formula & symmetry & system & theory & theoretical Eg [eV] \\
\hline
BaSn5Te6 & C2/m & - & HSE06 hybrid DFT & 0.85 \\
V5Al4 & I4/mmm & (1 1 0)-oriented surface, t_film = 12.2 Å & HISS & 0.00 \\
Pb4SnSSe4 & C2/m & (0 1 0)-oriented surface, t_film = 6.4 Å & HISS & 0.00 \\
Cu2VSe4 & P-42m & - & MS0 & 0.00 \\
Ca2MnI6 & R-3 & 2D sheet, number of layers: 2 & HISS & 4.78 \\
Sc2Cu2In & P4/mbm & (100) surface, 14.3 Å film & AM05 & 0.00 \\
Au4Si & C2221 & (001) surface, 3.9 Å film & r2SCAN+SOC & 0.00 \\
ScPtIn2 & Cmcm & - & r2SCAN+SOC & 0.00 \\
CaAgAuSiS4 & C2 & - & HSE06 hybrid DFT & 1.68 \\
MoCoNi2Si5 & I-4m2 & (1 0 0)-oriented surface, t_film = 5.6 Å & HISS & 0.00 \\
Ca2RuH6 & Fm-3m & - & evGW0@r2SCAN & 4.27 \\
B2Al8P2Sb7As & Pm & - & HSE06 hybrid DFT & 0.44 \\
HfZrTi2S4Se4 & C2/m & - & HSE06+D3(BJ) & 0.27 \\
TiPdNiSn & F-43m & - & HSE06 hybrid DFT & 0.00 \\
Mo2ReS4Se2 & Cm & 2D sheet, 1 monolayer & r2SCAN+D3(BJ) & 0.00 \\
CuZrP2 & P4/nmm & (1 0 0)-oriented surface, t_film = 8.9 Å & BLYP & 0.00 \\
LaLu3W6O24 & P1 & - & HSE06 hybrid DFT & 5.12 \\
Ga4AlN2P3 & R3m & (11-20)-oriented surface, t_film = 3.6 Å & HSE06 hybrid DFT & 3.24 \\
MgYNiCu & F-43m & (110) surface, 11.4 Å film & DFT-LDA & 0.00 \\
BaZn2Al4Ga & Immm & - & GGA-PBEsol & 0.00 \\
HgZn4STe4 & F222 & - & CAM-B3LYP & 4.31 \\
α-HfSb2 & - & - & HSE06 hybrid DFT & 0.00 \\
NaLiBeGeSe4 & I-4 & - & HSE03 & 2.87 \\
Tl3In2I5 & C2/m & (1 1 0)-oriented surface, t_film = 9.2 Å & HSE06 hybrid DFT & 2.81 \\
RbLiBr2 & Immm & (100) surface, 6.4 Å film & HSE06 hybrid DFT & 4.74 \\
YScCu & I4mm & (110) surface, 14.1 Å film & r2SCAN meta-GGA & 0.00 \\
ScV2 & I4/mmm & - & HSE06 hybrid DFT & 0.00 \\
Nd2Ni2Al & Immm & - & BEEF-vdW & 0.00 \\
Lu2Cu2In & P4/mbm & (101) surface, 9.8 Å film & GGA-PBEsol & 0.00 \\
Rb2PbO3 & Pnma & - & HSE06 hybrid DFT & 2.77 \\
Y3Pd2Ga3Ge & P-62m & (10-10)-oriented surface, t_film = 19.1 Å & r2SCAN meta-GGA & 0.00 \\
NbPtAg4 & P2/m & - & GGA-PBEsol & 0.00 \\